Computed values

optB88-vdW run on TaCuRb2Se4 (Fddd), (010) slab, thickness t = 10.4 Å finished: theoretical energy band gap = 1.08 eV
HSE06 run on Si7C2Ge5 (C2) finished: theoretical largest energy gap near the Fermi level = 1.022 eV, theoretical E_LUMO − E_HOMO = 1.022 eV
optPBE-vdW run on InRhRuHf (F-43m), In-site Al, 1/8 substitution (remark: doubtful: it includes the strain energy of another functional's geometry) finished: substitution energy E_sub = -1.21 eV
HSE06 run on Cd2STe (Pm), Cd-site In (site 4 of 6), 1/12 substitution finished: theoretical largest energy gap near the Fermi level = 0.803 eV, theoretical E_LUMO − E_HOMO = 0.000 eV
PBEsol run on CuRh2W (I4/mmm), (100) slab, thickness t = 3.9 Å finished: surface energy per unit area = 2.76 J/m2
r2SCAN run on fergusonite NbLaO4 (C2/c), Nb-site Au, 1/4 substitution (remark: doubtful: the cells may differ in a second way, such as a distortion that only some of them made, so their differences needn't come from the stated change) finished: substitution energy E_sub = 12.40 eV
r2SCAN run on Al3Co3WTi (P-4m2) finished: lattice constant a = 3.758 Å, cell parameter along the c axis = 7.694 Å
r2SCAN run on fcc Fe (Fm-3m) finished: lattice constant a = 3.647 Å; vs experimental value: a = 3.65 Å (γ, fcc, high-temperature phase)
HSE06 run on Al3Ti4, thin (0001)-oriented layer, ca. 11 Å thick finished: theoretical energy band gap = 0.00 eV
r2SCAN run on HfZrAu2 (P4mm), neutral Au vacancy (next to 8 Au, 4 Hf and 2 Zr), 32-atom cell finished: D(E) averaged from about 0.4 eV below to about 0.4 eV above EF = 0.511 states/eV per atom
PBEsol run on TiRhCu2 (I4/mmm), (100) surface, 3.6 Å film finished: D(E) averaged from about 0.2 eV below to about 0.2 eV above EF = 0.858 states/eV per atom
SG4 run on Ag2Nb2SeS5 (Cm) finished: D(E) averaged from about 0.4 eV below to about 0.4 eV above EF = 0.126 states/eV per atom
r2SCAN run on Zn2AuY3 (P-3m1), (11-20) slab, thickness t = 7.5 Å finished: vacuum work function = 3.62 eV
MN15 run on BiPbCsCl6 (P312), neutral Cl self-interstitial, 27-atom simulation cell finished: theoretical largest energy gap near the Fermi level = 3.240 eV, theoretical E_LUMO − E_HOMO = 2.586 eV, total spin magnetic moment of the cell = 1 Bohr magnetons, largest atomic spin magnetic moment = 0.257 Bohr magnetons
LDA run on In4Pd (P4/nbm), (001) slab, thickness t = 5.8 Å finished: D(E) averaged from about 0.2 eV below to about 0.2 eV above EF = 0.576 states/eV per atom
RS-DDH run on AlSc5N6 (P-3m1), Sc-site Y (site 3 of 3), 1/20 substitution finished: theoretical largest energy gap near the Fermi level = 0.904 eV, theoretical E_LUMO − E_HOMO = 0.904 eV
HISS run on AgZnGa (I4mm), (100) surface, 12.1 Å film finished: vacuum work function = 4.06 eV
HSE06 run on GaIn3P3As (Amm2), Ga-site Ti, 1/4 substitution finished: theoretical E_LUMO − E_HOMO = 1.490 eV, total spin magnetic moment of the cell = 1 Bohr magnetons, largest atomic spin magnetic moment = 0.866 Bohr magnetons
HSE06 run on CuB2SnO6 (P-1) (remark: doubtful) finished: theoretical largest energy gap near the Fermi level = 3.910 eV
WC run on Pd8Mn (I4/mmm), (110) slab, thickness t = 11.6 Å finished: D(E) averaged from about 0.2 eV below to about 0.2 eV above EF = 1.378 states/eV per atom, electron spin polarization in an energy window around EF = 10.78 %, largest atomic spin magnetic moment = 3.781 Bohr magnetons
r2SCAN run on Ta5Ru (P4/mmm), (110) surface, 11.3 Å film finished: mean NN distance = 2.732 Å, separation of the film's two opposite outermost atomic planes = 9.134 Å, shortest nearest-neighbor distance = 2.566 Å
PBEsol run on ZnVHf2 (P4/mmm), neutral vanadium-on-Zn antisite, 32-atom simulation cell (remark: doubtful) finished: D(E) averaged from about 0.4 eV below to about 0.4 eV above EF = 1.168 states/eV per atom, electron spin polarization in an energy window around EF = -9.70 %, total spin magnetic moment of the cell = 7.048 Bohr magnetons, largest atomic spin magnetic moment = 1.922 Bohr magnetons
BEEF-vdW run on PdRhTi4 (P4/mmm), (110) slab, thickness t = 8.6 Å finished: D(E) averaged from about 0.2 eV below to about 0.2 eV above EF = 1.299 states/eV per atom
MS-PBEl run on VTi2ZrN4 (F222), neutral vanadium vacancy, 32-atom simulation cell finished: D(E) averaged from about 0.4 eV below to about 0.4 eV above EF = 0.353 states/eV per atom, electron spin polarization in an energy window around EF = -3.51 %, total spin magnetic moment of the cell = 1.461 Bohr magnetons, largest atomic spin magnetic moment = 1.855 Bohr magnetons